monoclinic Ga$_{2}$O$_{3}$, H in an interstitial position paired with Hf on the Ga site, in its lowest form at each charge by DD-r²SCAN (remark: not checked against measurements) → lowest principal value of the elastic dipole (positive if it expands the crystal) (charge 0) 11.1 eV, middle principal value of the elastic dipole (positive if it expands the crystal) (charge 0) 15.5 eV, highest principal value of the elastic dipole (positive if it expands the crystal) (charge 0) 16.8 eV
decomposition of HCOOH* into COOH* and H* over Ir(211) with MeCp preadsorbed at 1.6 × 10¹⁴ cm⁻², 1.82 nm² cell by harmonic transition-state theory on rev-vdW-DF2 (remark: this method missed its lab check on clean surfaces' barriers; any barrier to entering the layer is left out) → log10 of the reaction probability per collision from the gas (300 °C, if the layer doesn't block it) 0.0
splitting of SiH(CH$_{3}$)$_{3}$* into SiH(CH$_{3}$)$_{2}$* and CH$_{3}$* on the (0001) face of ruthenium with preadsorbed fluorine at 11.8 × 10¹⁴ cm⁻², 1.02 nm² cell by harmonic transition-state theory on rev-vdW-DF2 (remark: this method missed its lab check on clean surfaces' barriers; only an estimate, as no saddle converged; may be too fast, as any rise to the separated fragments isn't counted) → log10 of the forward rate constant in s⁻¹ (200 °C) -8.6, log10 of the forward rate constant in s⁻¹ (300 °C) -5.1, log10 of the forward rate constant in s⁻¹ (400 °C) -2.7, log10 of the reaction probability per collision from the gas (300 °C, if the layer doesn't block it) -14.9
monoclinic HfO2(010) between TiN(001) electrodes with 7.5 more O per nm², added Ti atom (bonded to 6 O at 1.92 to 2.05 Å; 2.9 Å into the monoclinic HfO2(010) from the electrode's outer plane) at Ti on Hf's site (2.9 Å into the monoclinic HfO2(010) from the electrode's outer plane) in a stack by r²SCAN (remark: one small model of the interface) → Bader charge of Ti (ground state) 2.32 e, gain of electrons on the atom with a core hole (in the bands within about 1 eV of the Fermi level) 0.93
Si2H6 adsorbed on Si-terminated C54-TiSi2(111) precovered with 3.9 (Cp) per nm², 1.82 nm² cell by r²SCAN+rVV10//rev-vdW-DF2 (remark: the layer has a lower arrangement that the search missed; a rough estimate, and no saddle) → energy to press the molecule through the layer, relative to the gas 0.72 eV
alpha-Al$_{2}$O$_{3}$ in R$\bar{3}$c, No. 167, Pt on the Al site, net spin 1 μB at charge -4 and 0 μB at charge -5 by HISS (remark: it has rearranged away from the named sites; one charge is never the lowest (negative U); the same atoms are lower as another defect; an unsure charge correction; such values missed their lab check) → vertical photoionization energy (electron release from charge -5) 4.04 eV, vertical emission energy if radiative (hole capture at charge -5) 5.41 eV
free sheet of graphene, one impact of a neutral 50 eV Ar atom, incident along the normal, on a line that passes 1.10 Å from C at the top and 1.11 Å from C at the top, slab at 0 K, at the moment of the greatest force on the projectile by PBEsol on r²SCAN geometries (remark: not checked against measurements; one trajectory, not a mean) → potential energy (relative to the slab at rest and the projectile far away) 19.45 eV
wurtzite GaN in P6$_{3}$mc, No. 186, interstitial N paired with Al on the Ga site, charge +1, Cs symmetry by r²SCAN → bond length N-N (at the defect) 1.268 Å, mean distance from Al to 4 N neighbours (for the defect's Al) 1.867 Å, net spin moment 2 μB
zinc-blende GaP in F$\bar{4}$3m, No. 216, Ga-on-P antisite defect, charge +1, spin 3/2, about Td symmetry, nucleus: P with 4 Ga at 2.36 Å, 6.68 Å from the atom with the most spin, mean of 12 alike by PBEsol on HSE06 geometries (remark: the ground state is unsure) → net spin on the atom (in its Voronoi cell) 0.003 electrons
bare θ-TaN(0001), ending in Ta, C atom (in C2H5O; bonded to 2 H, O and C) of reacted EtOH (split into C2H5O (on Ta) and H (on Ta)), coverage 1.12 per nm² by r²SCAN ΔSCF on r²SCAN+rVV10 geometries (remark: not checked against measurements; the surface is metastable, as it has a lower form; other products may be lower) → core-level C 1s binding-energy shift (relative to C bonded to 2 H, O and C in gaseous EtOH, after adding the adsorbate-free surface's work function) -0.69 eV, initial-state part of the C 1s shift (relative to C bonded to 2 H, O and C in gaseous EtOH, after adding the adsorbate-free surface's work function) 1.93 eV, final-state (screening) part of the C 1s shift (relative to C bonded to 2 H, O and C in gaseous EtOH, after adding the adsorbate-free surface's work function) -2.62 eV
(10$\bar{1}$4)-oriented MgCl$_{2}$ surface, ligand transfer Cl* + Hacnac → acnac* + HCl (acnac = 4-iminopent-2-en-2-olate), which hands acnac to a top Mg atom (originally bonded to 5 Cl), 1.56 nm² cell by ωB97M-V//r²SCAN+rVV10 (remark: r2SCAN+rVV10 missed its lab check on barriers) → activation barrier (from the adsorbed state) 1.78 eV, transition-state energy (relative to the separated reactants) 0.16 eV, reverse barrier (from the adsorbed products) 0.11 eV
a-InGaO (In:Ga = 1:5), O atom (bonded to 3 Ga at 1.87 to 1.99 Å), defect-free, quenched sample 7 by LAK on r²SCAN geometries (remark: such values missed their lab check; a learned potential made the glass) → quadrupole coupling C_Q of ¹⁷O 3.08 MHz
a shorted capacitor of wurtzite Ga0.67Sc0.33N (0001) between V-ended VN(111) electrodes, 8 cation planes thick, ordered alloy with zigzag chains of the rarer cation, rock-salt VN strained to fit the film, single domain by PBEsol on r²SCAN+rVV10 geometries (remark: the same calculation in r2SCAN+rVV10 missed its lab check; an interface reacted; rough, as the potential in the film isn't linear; includes any change in the interface's bonding) → change in the electron barrier on polarization switching (pointing away from the electrode minus toward it) -0.02 eV
HfO$_{2}$($\bar{1}$11) (monoclinic, fluorinated surface, 18.3 F/nm²), reaction Hf* + N2H4(g) → Hf(N2H4)* at a top Hf atom (originally bonded to 6 F; already out on the surface, 6.3 Å from its lattice site), in a rebuilt form of the surface, 1.31 nm² cell by ωB97M-V//r²SCAN+rVV10 (remark: not checked against measurements; the surface has many rebuilt forms, and lower ones may exist; the surface is metastable, as it has a lower form) → reaction energy of the ligand's uptake -1.60 eV
(110) face of bare tungsten, ordered monolayer of the thiol C11H25NS (R-SH → RS* + ½ H2, R = 11-aminoundecyl), 3.54 molecules per nm², 1 per cell by rev-vdW-DF2 (remark: this kind of calculation missed its lab check) → monolayer thickness (from the uncoated surface's top atom to the molecules', not counting H) 11.7 Å
α-cristobalite SiO2(101) with 4.9 single silanols per nm², etch step (*O)3SiF + HF(g) → (*O)2SiF2 + *OH (HF breaking the Si-O back bond; biaxially strained by +4%), 1.76 nm² cell by RPBE//r²SCAN+rVV10 (remark: r2SCAN+rVV10 missed its lab check on barriers; a higher saddle may lie on the way) → activation barrier (from the adsorbed state) 1.59 eV, transition-state energy (relative to the separated reactants) 1.17 eV, reverse barrier 0.94 eV